Calculated properties

| Compound | Space group | Case | Method | Remark | Result |
|---|---|---|---|---|---|
| lithium niobite (LiNbO₂) | - | - | r²SCAN | - | hole conductivity effective mass (directional harmonic mean) 0.661 m_e |
| AlIn2Si3C3N3 | P31m | - | HSE06 | - | hole conductivity effective mass (directional harmonic mean) 0.488 m_e; mixing energy relative to AlSiCN and InSiCN in the P3m1 structure -11.20 meV/atom |
| Cl₆MgV₂ | C2/m | 2D sheet, number of layers: 2 | rVV10 | not the ground state; doubtful | hole conductivity effective mass (directional harmonic mean) 4.330 m_e |
| NiRuSb₂Ti₂ | I4̄2d | - | r2SCAN+rVV10 | - | hole conductivity effective mass (directional harmonic mean) 0.711 m_e |
| BiN₄SbZn₂ | Pmn2₁ | - | r²SCAN | - | hole conductivity effective mass (directional harmonic mean) 0.954 m_e |
| Bi4Sb2Se4Te5 | Cm | - | r2SCAN+D3(BJ) | - | hole conductivity effective mass (directional harmonic mean) 0.231 m_e |
| Cs₂Li₂SSe | P1̄ | - | PBEsol | doubtful: it relaxed to a cell whose proportions differ from the given one's by over 8% | hole conductivity effective mass (directional harmonic mean) 1.244 m_e; mixing energy relative to CsLiSe and CsLiS in the Cmcm structure 1.246 meV/atom |
| Br₄CrLi | P2/m | - | vdW-DF-C09 | - | hole conductivity effective mass (directional harmonic mean) 1.307 m_e; isotropic shear modulus μ (Hill approximation) 15.88 GPa; VRH Young's modulus 39.22 GPa; maximum local spin moment 3.072 μ_B; Poisson's ratio from the Hill-averaged bulk and shear moduli 0.234 |